| crystal | symmetry | method | remark | energy of mixing ΔE<sub>mix</sub> (reference states: Ba<sub>3</sub>Ta<sub>2</sub>CrO<sub>9</sub> and Ba<sub>3</sub>Nb<sub>2</sub>CrO<sub>9</sub>, both in space group P-3m1) [meV atom⁻¹] |
|---|---|---|---|---|
| CrNbTaBa<sub>3</sub>O<sub>9</sub> | P3m1, no. 156 | r²SCAN+rVV10 | doubtful: the cell and its end members may not have kept one structure | -4.115 |